[RPBE//rev-vdW-DF2] the reaction cyclo[CH(SiI)CHCHCHCH]* → (Cp)* + SiI* on Ru/Si-terminated CsCl-type RuSi(110) (remark: not checked against measurements): reaction energy (each species adsorbed separately) = 0.35 eV
[r2SCAN] α-quartz SiO₂ (P3₂21, trigonal), aluminum–germanium defect pair (Al_Si–Ge_Si), C1 geometry, q = -1: mean distance from Al to 4 O neighbours (for the defect's Al) = 1.734 Å, net spin moment = 0 μB
[DD-PBE0 on HSE06 geometries] Si, nickel substitutional (Ni_Si), charge -2, spin 1, about C3v symmetry, nucleus: Ni with 4 Si at 2.25 to 2.26 Å, part of the defect and with the most spin (remark: transition-metal guests' couplings missed their lab check; the orbital term is left out, and may be large): axial ⁶¹Ni hyperfine coupling b (A∥ = a + 2b) = 11.5 MHz
[PBEsol] a single Pt adatom on bare α-Al2O3(0001) (remark: the same calculation in r2SCAN+rVV10 missed its lab check on metal adatoms): adsorption energy from the free atom (negative if bound) = -2.536 eV
[HSE06 (relaxed in HSE06)] nitrogen incorporated in place of oxygen in a low-density amorphous InGaZnO₄ network (mass density 5.53 g/cm³), on a host O site, original nearest neighbours Ga (1.81 Å), Ga (1.90 Å) and In (2.14 Å) (remark: a learned potential made the glass; not checked against measurements, and a related check on crystals missed; the RPA puts such levels lower in energy; one site in one model): transition level below conduction band (+1/-1) = 0.98 eV
[ωB97M-V/C-PCM//B3LYP-D4] Si-N bond breaking in silicon nitride (modeled by the cluster Si(NH₂)₃-N(SiH₃)₂) by H2O with assistance from 1,2-ethanediamine in aqueous solution, 3 extra explicit H2O, [etchant] = 1 M, associative pathway (remark: this method missed its lab check): Gibbs energy of the reactant complex relative to the separated reactants (25 °C) = 23.9 kJ/mol, Gibbs energy of the first transition state relative to the separated reactants (Si-O forms and H transfer, 25 °C) = 78.5 kJ/mol, Gibbs energy of the first intermediate relative to the separated reactants (adduct, 25 °C) = 61.6 kJ/mol, Gibbs energy of the second transition state relative to the separated reactants (H transfer, 25 °C) = 78.2 kJ/mol, Gibbs energy of the second intermediate relative to the separated reactants (adduct, 25 °C) = 7.7 kJ/mol, Gibbs energy of the third transition state relative to the separated reactants (Si-N breaks, 25 °C) = 84.2 kJ/mol
[LDA] van der Waals stack of 5 WS₂ sheets in the order AbA, BcB, AbA, BaB, AbA, stacking notation starts at the bottom, capitals mark anions (remark: not checked against measurements): mean electrostatic potential at layer 2's atoms minus layer 1's (from the bottom) = -65.7 mV, mean electrostatic potential at layer 3's atoms minus layer 2's (from the bottom) = 76.6 mV, mean electrostatic potential at layer 4's atoms minus layer 3's (from the bottom) = -0.3 mV, mean electrostatic potential at layer 5's atoms minus layer 4's (from the bottom) = -11.8 mV
[r2SCAN with a full core hole] amorphous In-Ga-Zn-O (In:Ga:Zn = 1:3:6), O atom (neighbours Ga at 1.85 Å (which has 4 O), Zn at 1.90 Å (4 O), Ga at 1.90 Å (4 O)), quenched sample no. 4, free of defects, convolved with a 1 eV broadening function, energies calibrated on the observed peak of ZnO (remark: not checked against measurements; a learned potential made the glass): peak cross-section of the O K-edge absorption (1st of 2 peaks) = 1.00 Mb, peak cross-section of the O K-edge absorption (2nd of 2 peaks) = 1.11 Mb
[transition-state theory on rev-vdW-DF2//r2SCAN+rVV10] clean Si0.75Ge0.25(001)-2×1, strained to the lattice of Si (−1.0%), reaction SiH4(g) → SiH3* + H* (dissociative adsorption) at the two atoms of one dimer (bare Si and bare Si), 2.36 nm² cell (remark: r2SCAN+rVV10 missed its lab check on barriers; one random arrangement of the alloy): log10 of the rate constant of crossing the barrier in s⁻¹ (from the adsorbed state, 800 °C) = 10.0, log10 of the rate constant of crossing the barrier in s⁻¹ (from the adsorbed state, 1000 °C) = 10.3
[PBEsol] diffusion of the pair of substitutional Cu and a vacancy on N sites along the Σ5 (310)[001] symmetric tilt grain boundary in rock-salt TiN (remark: not checked against measurements): segregation energy from the same defect in bulk TiN (negative if bound) = -4.42 eV
[r2SCAN + T-matrix and Boltzmann transport] C (Fd3̄m, cubic), gold substitutional (Au_C), q = -1, 2 unpaired spins, without phonon-carrier scattering (remark: this method missed its lab check on dopants that give free carriers; leaves out scattering by the defect's spin or reorientation; rough, as its spin state depends on the k-points): lattice thermal conductivity at 300 K (1e17 defects/cm³) = 2200 W/(m K), lattice thermal conductivity at 300 K (1e18 defects/cm³) = 1920 W/(m K), lattice thermal conductivity at 300 K (1e19 defects/cm³) = 1120 W/(m K), lattice thermal conductivity at 300 K (1e20 defects/cm³) = 285 W/(m K), lattice thermal conductivity at 300 K (1e21 defects/cm³) = 48.3 W/(m K)
[RPBE//rev-vdW-DF2] reaction Mo(PhEt)2(g) + 16 H2O(g) → Mo(s) + 16 CO(g) + 26 H2(g), PhEt: ethylbenzene (remark: this method missed its lab check, putting depositions too far uphill): electronic reaction energy = 24.69 eV, reaction free energy with each gas at 1 bar (200 °C) = 3.21 eV, reaction free energy with each gas at 1 bar (300 °C) = -0.10 eV, reaction free energy with each gas at 1 bar (400 °C) = -3.47 eV
[r2SCAN] amorphous In-Ga-Zn-O (In:Ga:Zn = 2:1:3), O atom (bonded to 2 In and 1 Zn; 3.01 Å from the defect) at an O vacancy holding one H (charge +1; as H on metal; the missing O was bonded to 2 In and 1 Zn; nearest metals Zn at 1.8 Å, In at 2.0 Å, In at 2.3 Å, In at 3.3 Å and Zn at 3.5 Å) (remark: not checked against measurements; a learned potential made the glass; without the cell's charged background, about 0.2 eV higher per unit of positive charge; with the core hole its sign may differ): initial-state O 1s binding-energy shift (relative to its element's mean in the defect-free film) = -0.93 eV, initial-state O 1s binding-energy shift (relative to the same atom without the defect) = 0.23 eV
[r2SCAN+rVV10] organosilicate glass (SiCOH) with one methyl group to three Si (modelled as Si30C10O55H30), reaction Si-O + H2 → Si-H + H-O of one molecule with one Si-O bond, lowest found in a search over such bonds (remark: this method missed its lab check on reaction energies; the glass is a bond-switching model): reaction energy (from the free gas and the empty glass, negative if favourable) = 0.70 eV
[transition-state theory on optB88-vdW//r2SCAN+rVV10] clean (0001) facet of Ru, reaction MoCl5 → MoCl4* + Cl* at a full inhibitor layer of butylphosphonic acid (bound by BuPO3H2 → PC4H10O3* + ½ H2; 5.7 per nm²), in-plane cell area 1.57 nm², pressure of the gas 10 Pa (remark: not checked against measurements; each molecule is taken to wait as the bound ion; from a constrained structure, not a true saddle; the adsorbed precursor is ionized, so this holds only at about one per cell; the inhibitors move aside, over an unknown barrier; the reference layer relaxed to a lower form; with estimated vibrations): log10 of the rate constant of the reaction from the adsorbed state in s⁻¹ (400 °C) = -34.0
[optB88-vdW//rev-vdW-DF2] the reaction Rh(C2H4)2(acac)* → Rh(CH3C(O)CHC(CH2)O)(C2H4)2* + H* on Rh(111) precovered with 23.5 B per nm², 1.57 nm² cell, acac: acetylacetonate (remark: the same calculation in rev-vdW-DF2 missed its lab check on clean surfaces' barriers; the surface itself rearranges; the layer rearranges into a lower form than its reference; the layer has a lower arrangement that the search missed; the search may have missed a lower arrangement of the layer): reverse activation barrier from the separately adsorbed products = 3.40 eV